Q: What does r2SCAN-D4/SMD//B3LYP-D4 give for the Si–N bond-breaking reaction of Si(OH)$_{3}$-NHSiH$_{3}$ (a cluster representing silicon nitride) with HF and acetic acid in water (extra explicit H2O: 3, etchant: 1 mol/L, preassociated, mechanism: associative) (remark: this method missed its lab check)?
A: The G(reactant complex) − G(separated reactants) at 25 °C is 15.3 kJ/mol, the Gibbs energy of activation Δ‡G for TS1 measured from the isolated reactants (formation of the Si-F bond, 25 °C) is 30.0 kJ/mol, the ΔG of the adduct intermediate with respect to the separate reactants at 25 °C is -13.0 kJ/mol, the Gibbs free energy of TS2 (Si–N bond cleavage) relative to the separated reactants at 25 °C is -5.9 kJ/mol and the relative Gibbs energy of the post-reaction complex (25 °C, separated reactants as zero) is -50.9 kJ/mol.

Q: What does DFT-PBEsol give for Pca2₁ HfO$_{2}$ with Lu on 6.25% and Nb on 6.25% of the cation sites (σ = 0, one Hf$_{28}$Lu$_{2}$Nb$_{2}$O$_{64}$ SQS supercell, coherent polarization reversal with polar/spacer layer exchange) (remark: the same calculation in r2SCAN+rVV10 missed its lab check; another path to the same state is lower; real films switch at far lower fields)?
A: The intrinsic switching field from the maximum slope of the energy path, forward is 14.8 MV/cm and the intrinsic coercive field for backward switching, from the steepest slope of the energy path is 14.7 MV/cm.

Q: What does DFT-r2SCAN give for an In atom (with a share of the trapped electrons; neighbours O at 2.14, 2.21 and 2.26 Å; nearest metal Ga at 3.13 Å; 1.3 Å from the defect) at an O vacancy (charge 0; the missing O was bonded to 2 In and 1 Zn; nearest metals In at 1.3 Å, In at 2.2 Å, Zn at 2.8 Å, Ga at 3.2 Å and In at 3.5 Å) in amorphous phase of In-Ga-Zn-O with 3:1:1 cation stoichiometry (remark: such values missed their lab check, which had only other elements; a learned potential made the glass; includes a lasting rearrangement of the glass; the sign means little, as η is near 1)?
A: The C_Q(¹¹⁵In) is -296 MHz and the η (EFG) is 0.90.

Q: What does rev-vdW-DF2//PBE0-D3(BJ) give for the gas-phase reaction Al(N(CH3)2)Br2 → AlHBr2 + CH3NCH2 (remark: the same calculation in ωB97M-V missed its lab check on main-group barriers; the saddle lies below the separated products)?
A: The activation enthalpy of an individual reaction step at 298 K is 144.3 kJ/mol.

Q: What does ωB97M-V/SMD//B3LYP-D4 give for attack of HF$_{2}$⁻ in water that cleaves the Si–N bond at the SiF-NH corner of a Si$_{4}$(NH)$_{6}$ cage (a model of silicon nitride with the other corners H-capped) (plus 3 explicit H2O, etchant conc. 1 M, proceeding associatively) (remark: this method missed its lab check; ωB97M-V's Si-N barriers are far below those from measured etch rates)?
A: The ΔG‡ at 25 °C (maximum rise in G from the reactants or any prior minimum) is 36.0 kJ/mol, the log10(k$_{Eyring}$/s⁻¹) per bond at 25 °C with 1 mol/L etchant is 6.5 and the log_10 of the per-bond second-order Eyring rate constant (M⁻¹ s⁻¹) at 25 °C in the dilute limit is 6.5.

Q: What does rev-vdW-DF2//r2SCAN+rVV10 give for the etch step *AlCl + *Cl → AlCl2(g) (the Al is an adatom, and takes Cl from the terrace) on RuAl(110) surface carrying 6.0 Cl atoms per nm² on its terrace (in-plane supercell area: 1.00 nm2) (remark: not checked against measurements; its electronic state is in doubt; r2SCAN+rVV10's magnetism here may be an artefact)?
A: The ΔE‡ is 0.22 eV and the backward barrier from the adsorbed product state is 0.12 eV.

Q: What does HSE06 + a hydrogenic model with r2SCAN's band mass give for Nb$_{\mathrm{Sn}}$ in tetragonal rutile SnO$_{2}$ (remark: less sure for a partly filled d or f shell; the host's gap may be too narrow; this method missed its lab check)?
A: The (+/0) charge transition level above the VBM is 2.84 eV and the (+/0) charge transition level below the CBM is 0.03 eV.

Task: estimate the HSE06 ΔSCF on r2SCAN+rVV10 geometries result for a surface Hf atom (bonded to 6 O and H; 1.6 Å below the adsorbate-free surface's top heavy atom) beside intact adsorbed SiHMe3 on hydroxylated monoclinic HfO$_{2}$ ($\bar{1}$11) facet with 2.3 terminal OH and 2.3 μ-OH groups per nm² (at a coverage of 0.76/nm²) (remark: its lab check passed, but had no case like this; less sure for a transition metal in a compound).
Answer: Hf 4f7/2 binding energy shift relative to the substrate peak 0.22 eV

Q: What does r2SCAN on r2SCAN+rVV10 geometries give for a Cl atom (bonded to 3 Ir of the surface) of reacted SiHCl3 (split into Cl2Si (on Ir), H (on Ir) and Cl (on Ir)) on bare Ir(111) (coverage 0.98 per nm²) (remark: other products may be lower)?
A: The atoms-in-molecules (AIM) charge on Cl in the ground state is -0.35 e, the q$_{Bader}$(Cl) with the core hole (hole charge included) is 0.01 e and the core-hole-induced increase in the adsorbate's Bader electron count (overestimates CT) is 0.67.

Task: estimate the r2SCAN+rVV10 on r2SCAN geometries result for one impact of a neutral 25 eV He atom on bare W(100) surface (incident along the normal, on a line that passes 1.87 Å from W at the top and 0.60 Å from W 1.5 Å below the top, slab at 0 K, at the moment of the greatest force on the projectile) (remark: not checked against measurements; one trajectory, not a mean).
Answer: relative potential energy (reference: substrate at rest, projectile far from the surface) 17.50 eV

Q: What does RPBE ΔSCF on r2SCAN+rVV10 geometries give for a surface Al atom (bonded to 6 Ni and 4 Al, and to N of the adsorbate; 0.1 Å above the adsorbate-free surface's top heavy atom; one of 2 alike) beside intact adsorbed NH on clean (110) surface of NiAl (at a coverage of 1.08/nm²) (remark: its lab check passed, but had no case like this)?
A: The Al 2p3/2 binding energy shift relative to the substrate peak is 0.16 eV.

Q: What does r2SCAN+rVV10//rev-vdW-DF2 give for the reaction Co(CH3C(O)CHC(CH2)O)(acac)2* → Co(acac)2* + CH3C(O)CHC(CH2)O* on Al/Co-terminated CoAl(110) (acac: acetylacetonate) (remark: this method puts whole depositions too far uphill; close to its periodic image, so may depend on the cell's size; the slab's lower magnetic state isn't used)?
A: The reaction energy relative to isolated adsorbed species, without coadsorbate interactions is -0.60 eV.